First-principles data

We ran HSE06 on Co7Pd2Ni (P3m1) and found that its DOS within ~0.4 eV of E<sub>F</sub> is 0.345 states/eV per atom, its electron spin polarization in an energy window around E<sub>F</sub> is -36.37 % and its largest local magnetic moment (spin contribution) is 2.205 μB. We ran r²SCAN on ordered Zr<sub>1.5</sub>Ti<sub>0.5</sub>V<sub>3</sub>Ir (R3m, #160) and found that its compression modulus is 190 GPa. We ran PBEsol on the (001) surface of UAs (Fm-3m) (14.2 Å film) and found that its avg. NN distance r<sub>NN</sub> is 2.801 angstrom, its height difference between the highest and lowest nuclei in the film is 11.71 angstrom and its shortest interatomic distance is 2.742 angstrom. When an atomically thin sheet of Sn<sub>3</sub>Hf<sub>2</sub>S<sub>9</sub>Se (Cm, #8) (number of layers: 2) is calculated with r2SCAN+D3(BJ), the E<sub>vac</sub> − E<sub>CBM</sub> is 5.31 eV. When the Se<sub>S</sub> defect (next to 3 W) in a sheet of SnW<sub>2</sub>TaS<sub>8</sub> (1 out of 32) is calculated with PBEsol, the DOS within ~0.4 eV of E<sub>F</sub> is 0.298 states/eV per atom. When a neutral Cu-on-Sn antisite in Sr2Cu4SnGe3 (P-4m2) (40-atom cell) is calculated with r²SCAN, the mean outward NN displacement Δr around the defect is -0.066 angstrom and the maximum host-atom displacement is 0.170 angstrom. We ran PBEsol on the neutral Vac<sub>U</sub> defect in Re<sub>7</sub>U<sub>4</sub>Si<sub>6</sub> (Im-3m, #229) (pure-element reservoirs, 34-atom supercell) and found that its formation enthalpy is 3.91 eV. We ran CAM-B3LYP on the Pb<sub>Sr</sub> defect (10-fold site) in strontium oxyorthosilicate (I4/mcm, #140) (1 out of 12) and found that its calculated widest gap in the density of states around E<sub>F</sub> is 8.168 eV and its calculated energy gap between occupied and unoccupied states is 8.168 eV. When an atomically thin sheet of Ac<sub>2</sub>SiBr<sub>2</sub> (P-3m1, #164) (layer number N = 1) is calculated with rev-vdW-DF2 (remark: doubtful: it includes the strain energy of another functional's geometry), the formation energy is -1.50 eV atom⁻¹. We ran SevenNet-0 (machine-learned potential) on the neutral Vac<sub>Mg</sub> defect in MgCaBa<sub>3</sub> (Cmcm, #63) (pure-element reservoirs, 30-atom supercell) and found that its formation enthalpy is 0.08 eV. When the neutral H<sub>i</sub> defect in CoVSi (R-3m, #166) (periodic cell with 24 atoms) is calculated with PBEsol, the net spin magnetic moment per cell is 1 μB and the largest local magnetic moment (spin contribution) is 0.144 μB. When the (010) surface of K2PbSSe (P21/m) (4.3 Å film) is calculated with HISS, the E<sub>vac</sub> − E<sub>CBM</sub> is 1.49 eV. We ran HSE06 on the NiPt<sub>4</sub>Co<sub>2</sub>Fe<sub>3</sub>(110) surface (Pmm2, #25) (4.3 Å thick) and found that its DOS within ~0.2 eV of E<sub>F</sub> is 0.275 states/eV per atom, its electron spin polarization in an energy window around E<sub>F</sub> is 9.40 % and its largest local magnetic moment (spin contribution) is 3.515 μB. We ran PET-OMat-S (machine-learned potential) on Ag3Cu2 (R-3m) and found that its Hill shear modulus is 29.12 GPa, its Young's modulus (Voigt–Reuss–Hill average) is 79.81 GPa, its single-crystal elastic constant C11 is 152.1 GPa, its single-crystal elastic constant C12 is 85.64 GPa, its single-crystal elastic constant C13 is 73.00 GPa and its single-crystal elastic constant C33 is 155.2 GPa. We ran HSE06 on the (010) surface of BeZnTe2 (Pmc21) (7.1 Å film) and found that its E<sub>vac</sub> − E<sub>VBM</sub> is 5.67 eV. We ran SCAN+rVV10 on the Y<sub>Ca</sub> defect in tetragonal calcium tungsten oxide (dopant: Y, 25%) and found that its net spin magnetic moment per cell is 1 μB and its largest local magnetic moment (spin contribution) is 0.352 μB. When BaO<sub>10</sub> (P4/mmm, #123) is calculated with GAM, the DOS within ~0.4 eV of E<sub>F</sub> is 0.922 states/eV per atom. We ran r²SCAN on Nb<sub>10</sub>Ge<sub>7</sub> (P-31m, #162) and found that its formation energy is -0.52 eV atom⁻¹. When the Mo<sub>5</sub>V<sub>4</sub>Ta(110) surface (P4/mmm, #123) (8.7 Å thick) is calculated with LDA (remark: doubtful: it includes the strain energy of another functional's geometry), the E<sub>surf</sub> is 3.16 J m-2. We ran B1WC on CsK3Au2Sb2 (Pm) and found that its calculated widest gap in the density of states around E<sub>F</sub> is 1.583 eV and its calculated energy gap between occupied and unoccupied states is 1.583 eV. When CoLaAs<sub>2</sub> (C2/m, #12) is calculated with HSE06 (remark: doubtful: the cell isn't fully relaxed), the DOS within ~0.4 eV of E<sub>F</sub> is 0.203 states/eV per atom, the electron spin polarization in an energy window around E<sub>F</sub> is -30.99 % and the largest local magnetic moment (spin contribution) is 2.202 μB. When the Zn<sub>Cd</sub> defect in CdB<sub>2</sub>GeO<sub>6</sub> (R-3, #148) (1 out of 4) is calculated with PBEsol, the energy of substitution is -0.05 eV. We ran HSE06 on the In<sub>2</sub>Pd<sub>4</sub>La(101) surface (I4/mmm, #139) (13.1 Å thick) and found that its work function Φ is 4.33 eV. We ran r²SCAN on the (11-20) surface of Mg2Cd3S4Te (R3m) (6.3 Å film) and found that its E<sub>vac</sub> − E<sub>CBM</sub> is 3.67 eV.